Simulation summary

Calculations on the reaction Pt(acac)2(g) + SiH3N(CH3)2(g) → PtSi(s) + 2 CH3C(O)CHCCH2(g) + CH3NCH2(g) + H2(g) + 2 H2O(g) (acac: acetylacetonate) with rev-vdW-DF2 (remark: this method missed its lab check, putting depositions too far uphill) yield an electronic reaction energy of 2.27 eV, a reaction free energy with each gas at 1 bar (200 °C) of -1.20 eV, a reaction free energy with each gas at 1 bar (300 °C) of -1.86 eV and a reaction free energy with each gas at 1 bar (400 °C) of -2.51 eV.

With PBEsol on r²SCAN+rVV10 geometries, we obtain for anatase TiO2 with 2 Nd for Ti and 1 O vacancy in 8 formula units (lowest arrangement found, stress-free, space group P1, the ideal anatase cell's axes a ≤ b) (remark: this method missed its lab check; the anatase cell is probably only metastable; the anatase cell is partly reconstructed) an optical permittivity along a of 5.22, an optical permittivity along b of 4.85 and an optical permittivity along c of 4.93.

Calculations on C on O's site next to Zr on Hf's site in monoclinic HfO2 (space group P21/c) (charge +4, at a 3-fold site of O, C1 symmetry, local vibrational mode: the highest of 3, mainly a stretch of O-C) with DFT (r2SCAN) (remark: its lab check passed, but had no case like this) yield an isotope shift of the harmonic wavenumber (¹³C in place of ¹²C at the defect's C) of -30.7 cm-1 and an isotope shift of the harmonic wavenumber (¹⁸O in place of ¹⁶O at an O 1.30 Å from the defect's C) of -22.4 cm-1.

With LC-ωPBE + transition-state theory with a kT/h prefactor, we obtain for an N dangling bond (backed by three Ga) near the interface of Si3N4 on the polar faces of Al0.25Ga0.75N (0.9 Å into the Al0.25Ga0.75N from interface 2, the N face, (000-1), of Al0.25Ga0.75N against Si3N4, total charge 0, reaction: N• + H2 → N-H + H) (remark: one path at one site in one model; the released atom ends up bonded, not free; not checked against measurements) a log10 of the zero-point-corrected reverse rate per second (at 125 °C) of -0.6 and a log10 of the zero-point-corrected reverse rate per second (at 400 °C) of 5.1.

With DD-RSH-CAM, we obtain for As_i in ordered Hf0.5Zr0.5O2 (space group P21, monoclinic) (chemically ordered alloy) (remark: a lower state may be missing; this method missed its lab check) a highest stable charge of 5 e.

With DD-PBE0 on HSE06 geometries, we obtain for Na_Ga in hexagonal GaN (charge 0, spin 1, about Cs symmetry, nucleus: Ga with 4 N at 1.89 to 1.98 Å, 4.8 Å from the atom with the most spin, mean of 3 alike) a quadrupole coupling eQVzz/h of ⁶⁹Ga of -18.5 MHz and a net spin on the atom (in its Voronoi cell) of 0.000 electrons.

Calculations on H_i in diamond (C) (charge state -1) with hybrid DFT (HSE06) (remark: from a small supercell, whose images affect the defect strongly) yield an on-site force constant of H (softest direction) of 7.5 eV/Å², an on-site force constant of H (intermediate direction) of 7.5 eV/Å² and an on-site force constant of H (stiffest direction) of 19.7 eV/Å².

Calculations on the etch step (*O)3SiF + HCOOH(g) → (*O)2SiF(OCHO) + *OH (HCOOH breaking the Si-O back bond) on a-SiO2 (4.1 OH/nm²) (site: Si, initial bonds: F 1.59 Å, O 1.60 Å, O 1.61 Å, O 1.63 Å, bond broken: 1.63 Å, cell area: 1.45 nm²) with transition-state theory on rev-vdW-DF2//r²SCAN+rVV10 (remark: r2SCAN+rVV10 missed its lab check on barriers; one patch of a glass that a learned potential made; one site of one small amorphous model; the reference surface relaxed to a lower form; the surface is metastable, as it has a lower form) yield a log10 of the rate of crossing the barrier in s⁻¹ (from the gas at 1 Torr, per free site, 250 °C) of -3.4, a log10 of the rate of crossing the barrier in s⁻¹ (from the gas at 1 Torr, per free site, 600 °C) of -1.8, a log10 of the rate constant of crossing the barrier in s⁻¹ (from the adsorbed state, 25 °C) of -6.3, a log10 of the rate constant of crossing the barrier in s⁻¹ (from the adsorbed state, 250 °C) of 1.4 and a log10 of the rate constant of crossing the barrier in s⁻¹ (from the adsorbed state, 600 °C) of 5.5.

With ωB97M(2)//PBE0-D3(BJ), we obtain for the gas-phase reaction Ta(iPr)Cl4 → TaCl4 + iPr a bond dissociation enthalpy at 298 K of 209.4 kJ/mol.

Calculations on the reaction Sn* + 4 F* + 3 Hhfac(g) → Sn vacancy + SnF(hfac)3(g) + 3 HF(g) at a top Sn atom (originally bonded to 6 F) on (001) SnF4 surface (A = 1.65 nm² per surface cell) with rev-vdW-DF2//r²SCAN+rVV10 (remark: r2SCAN+rVV10 missed its lab check on which materials etch) yield an overall reaction energy per atom removed of 3.08 eV.

With DFT-LDA, we obtain for titanium-doped HfO2, antipolar orthorhombic phase (Pbca), dopant concentration 6.25% of cation sites (Hf30Ti2O64 SQS supercell, one configuration, matched to the polar phase's (111) plane at -3% biaxial strain, own lowest-energy orientation) (remark: not checked against measurements) a shortest edge of the pseudocubic cell of 4.882 Å, a middle edge of the pseudocubic cell of 4.936 Å and a longest edge of the pseudocubic cell of 5.105 Å.

Calculations on a SrTiO3–BaTiO3 perovskite superlattice with (111) orientation (2 and 2 cation planes in turn, stress-free, space group Cm, pseudocubic axes a ≤ b ≤ c) with DFT (PBEsol) (remark: not checked against measurements; the cell is polar, so this may be a frozen ferroelectric's response; omits the quantum motion that keeps real SrTiO3 non-polar) yield an ionic polarization from formal charges of 19.2 μC/cm².

With DD-RSH-CAM, we obtain for P_O in B-Ta2O5 (occupying 8f with 2 Ta neighbours at an average 1.92 Å) (remark: a lower state may be missing; this method missed its lab check) a highest stable charge of 7 e and a lowest stable charge of -1 e.

Calculations on the attack of HF2⁻, accompanied by NH4⁺, that cleaves the Si–O bond of Si(OH)3-OSi(OH)3 (a molecular model of SiO2) in water (3 extra explicit H2O, [preassociated etchant] = 1 M, associative mechanism) with LC-ωPBE-D3(BJ)/SMD//B3LYP-D4 (remark: this method missed its lab check) yield a Gibbs energy of the reactant complex relative to the separated reactants (25 °C) of 0.2 kJ/mol, a Gibbs energy of the first transition state relative to the separated reactants (Si-F forms, 25 °C) of 39.5 kJ/mol, a Gibbs energy of the first intermediate relative to the separated reactants (adduct, 25 °C) of 25.4 kJ/mol, a Gibbs energy of the second intermediate relative to the separated reactants (adduct, 25 °C) of 35.2 kJ/mol, a Gibbs energy of the third transition state relative to the separated reactants (Si-O breaks, 25 °C) of 43.4 kJ/mol and a Gibbs energy of the product complex relative to the separated reactants (25 °C) of 10.3 kJ/mol.

Calculations on the gas-phase reaction SiCl3OCH3 → SiHCl3 + HCHO with transition-state theory on r²SCAN-D4//PBE0-D3(BJ) with Lindemann falloff (remark: the same calculation in ωB97M-V missed its lab check on main-group rates) yield a log10 of the rate constant in s⁻¹ (300 °C, in 100 Pa of N2) of -16.9.

Calculations on the aqueous cleavage of the Si-N bond of Si(NH2)3-NHSiH3 (a cluster model of silicon nitride) by H2PO4⁻ (3 further explicit waters, etchant at 1 mol/L, associative path) with r²SCAN-D4/SMD//B3LYP-D4 (remark: this method missed its lab check; probably overstates the barrier, as another protonated group would leave first; ωB97M-V's Si-N barriers are far below those from measured etch rates) yield a Gibbs energy barrier at 25 °C (largest rise from the reactants or any minimum reached first, even off the path) of 46.8 kJ/mol and a log10 of the Eyring rate per bond in s⁻¹ (25 °C, 1 mol/L of etchant) of 4.6.

With harmonic transition-state theory on rev-vdW-DF2, we obtain for the surface reaction MoI(ads) → Mo(ads) + I(ads) on Mo(110) (remark: this method missed its lab check on barriers) a log10 of the forward rate constant in s⁻¹ (200 °C) of 10.5, a log10 of the forward rate constant in s⁻¹ (300 °C) of 10.8, a log10 of the forward rate constant in s⁻¹ (400 °C) of 11.0 and a log10 of the backward rate constant in s⁻¹ (300 °C, per site at unit coverages) of 10.0.

With r²SCAN ΔSCF, we obtain for a Zn atom (neighbours O at 1.86, 1.92 and 2.14 Å; H at 1.70 Å; nearest metal In at 2.97 Å; 1.7 Å from the defect) at an O vacancy holding one H (charge +1; as H on metal; the missing O was bonded to 1 In and 3 Zn; nearest metals Zn at 1.8 Å, Zn at 2.0 Å, In at 2.2 Å, Zn at 2.6 Å and Ga at 3.3 Å) in amorphous InGaZnO4 (remark: not checked against measurements; a learned potential made the glass; without the cell's charged background, about 0.2 eV higher per unit of positive charge) a core-level Zn 2p binding-energy shift (relative to its element's mean in the defect-free film) of 0.30 eV.

With optB88-vdW//r²SCAN+rVV10, we obtain for the reaction Hf(NMe2)4 → C8H23HfN4* + H* (by C-H scission; Hf(NMe2)4 = tetrakis(dimethylamido)hafnium) at a full inhibitor layer of methanethiol (bound by MeSH → CH3S* + ½ H2; 6.1 per nm²) on Cu (111), bare (slab cell with a surface area of 1.48 nm²) (remark: not checked against measurements; an unconfirmed saddle; the inhibitors move aside, over an unknown barrier) a transition-state energy (relative to the separated reactants) of 1.03 eV and an activation barrier (from the adsorbed state) of 1.91 eV.

Calculations on the reaction C4H12NOSi* + H2O → C4H13NOSi + OH* at a full inhibitor layer of bis(dimethylamino)dimethylsilane (bound by SiMe2(NMe2)2 + H* → SiC4H12N* + C2H7N; 1.8 per nm²) on amorphous Al2O3 with 7.2 OH per nm² (1.11 nm² cell, gas at 10 Pa) with transition-state theory on ωB97M-V//r²SCAN+rVV10 (remark: r2SCAN+rVV10 missed its lab check on layers' densities and losses; one patch of a glass that a learned potential made; the slab has a lower form) yield a log10 of the net rate per site in s⁻¹, ignoring competing reactions (150 °C) of -4.9, a log10 of the net rate per site in s⁻¹, ignoring competing reactions (250 °C) of -3.5, a log10 of the net rate per site in s⁻¹, ignoring competing reactions (350 °C) of -2.8 and a log10 of the net rate per site in s⁻¹, ignoring competing reactions (450 °C) of -2.3.

Calculations on one Rh adatom on Rh(111) with substitutional Ge at x = 0.25 in the first atomic layer with transition-state theory on PBEsol (remark: not checked against measurements; the added element's arrangement is assumed; the prefactor is assumed, and may be tenfold off) yield a rate per path of exchange with a surface atom (25 °C) of 3.7e-07 s⁻¹, a rate per path of exchange with a surface atom (100 °C) of 0.0023 s⁻¹, a rate per path of exchange with a surface atom (250 °C) of 51 s⁻¹ and a rate per path of exchange with a surface atom (400 °C) of 13000 s⁻¹.

Calculations on C trapped at a vacancy of Ru in RuSi (space group Pm-3m, cubic) (C coordinated by 2 Si and 3 Ru) with DFT (r2SCAN) (remark: rough, from a coarse k-mesh) yield a relaxation volume of 5.2 Å³.

With DFT (r2SCAN), we obtain for 4H-SiC (P63mc) with As on 1.56% of the Si sites (7.6×10²⁰ cm⁻³) (periodic array of neutral dopants, site beside 4 C (quasi-cubic), at the undoped r2SCAN lattice, site symmetry 3m, no spin-orbit coupling) (remark: the same calculation in HSE06 missed its lab check; another form is close in energy, and other methods may prefer it) an optical effective mass (undoped host with as many electrons in rigid bands) of 0.420 m_e and a unscreened plasma energy (undoped host with as many electrons in rigid bands) of 1.57 eV.

Calculations on gaseous BBr2I (name: dibromoiodoborane) with ωB97M-V without VV10//ωB97X-D3(BJ) yield a dipole moment of 0.09 D.